Computed values

TlP₂ON₃ (Ima2, #46) by HSE06 → computed bandgap energy 3.96 eV
BaSrAs₂ (P6̄2m, #189) by HSE06 → computed bandgap energy 0.92 eV
Sr₃BeO₄ (R3̄c, #167) by DD-r²SCANH with spin-orbit coupling → computed bandgap energy 6.25 eV
Na₂PtS₂ (C2/m, #12) by evGW0 → computed bandgap energy 2.40 eV
Li₄CaN₃H₃ (Imm2, #44) by r2SCAN → computed bandgap energy 2.98 eV
K₂Zn₂AlAs₃ (P6₃mc, #186) by HSE06 → computed bandgap energy 1.14 eV
Li₂SbTe₉ (P3̄m1, #164) by r²SCAN+rVV10 → computed bandgap energy 0.00 eV
SiS₄ (I4̄2d, #122) by r²SCAN+rVV10 → computed bandgap energy 1.61 eV
CaTiO₃ (R3c, #161), start: r²SCAN by GW (G₀W₀@r²SCAN) → computed bandgap energy 4.73 eV [observed: CaTiO3 (orthorhombic, Pnma): band gap = 3.6 eV]
Li3YBi2S6 (P-3m1) by G0W0 with spin-orbit coupling → computed bandgap energy 1.66 eV
CaMg₃Te₄ (R3̄m, #166) by HSE06 → computed bandgap energy 2.19 eV
Na₂GeSeCl₂ (Pmn2₁, #31) by r²SCAN+rVV10 → computed bandgap energy 0.94 eV
In2Sb2Te3Se2 (R-3m) by HSE06 → computed bandgap energy 0.42 eV
AuGe (P6₃/mmc, #194) by r2SCAN → computed bandgap energy 0.00 eV
ZnSeO₃ (Pnma, #62) by r2SCAN → computed bandgap energy 4.19 eV
Tl2AgCuI4 (I-42m) by r²SCAN+rVV10 → computed bandgap energy 1.20 eV
NaTiO(AsO₄) (Cc, #9) by PBEsol → computed bandgap energy 3.01 eV
Li2YAu4 (I4/mmm) by PBE → computed bandgap energy 0.00 eV
NaMgPO₄ (P2₁, #4) by HSE06 → computed bandgap energy 6.38 eV
NaSbIF₃ (P1̄, #2) by DD-r²SCANH with spin-orbit coupling → computed bandgap energy 4.31 eV
α-LiAlO2 (R-3m) by HSE06 → computed bandgap energy 8.43 eV
tetragonal rutile SnO₂, start: r²SCAN by GW (G₀W₀@r²SCAN) → computed bandgap energy 3.41 eV [observed: band gap = 3.5 eV (rutile)]
Ca₂Cu₁₂Al₅ (R3̄m, #166) by r2SCAN → computed bandgap energy 0.00 eV
BaGa2Cl4 (P4/mmm) by HSE06 → computed bandgap energy 2.59 eV